HfZrMoN2 [R3m, no. 160] by PBEsol (remark: without LO-TO splitting) -> highest-frequency Γ mode without LO–TO splitting 560 cm⁻¹
YNiSi [P63/mmc, no. 194] by MS-B86bl -> density of states within about 0.2 eV of the Fermi energy 0.865 states/eV per atom
tin antimonide (SnSb) [R3m, no. 160], keeping the BiSb lattice by r2SCAN (remark: without LO-TO splitting) -> highest-frequency Γ mode without LO–TO splitting 118 cm⁻¹
Bi5SbO8S [P1, no. 1] by optPBE-vdW -> E_f -1.28 eV per atom
ZrCuIn [P63mc, no. 186] by vdW-DF3-opt2 -> density of states within about 0.2 eV of the Fermi energy 0.324 states/eV per atom
TlIrTe2 [P-3m1] by r2SCAN -> E_f -0.30 eV per atom
Fr2WOCl5 [I4mm, no. 107], (001) in-plane biaxial strain of +3% by SG4 (remark: doubtful: the average over energy may be far from the value at the Fermi level itself, and can even change the other way) -> density of states within about 0.2 eV of the Fermi energy 0.546 states/eV per atom
GaIn2AlN4 [Cmmm, no. 65], keeping the ScIn2AlN4 lattice by PBEsol -> lowest optical-branch frequency at the BZ center (negative for an imaginary mode) -198.9 cm⁻¹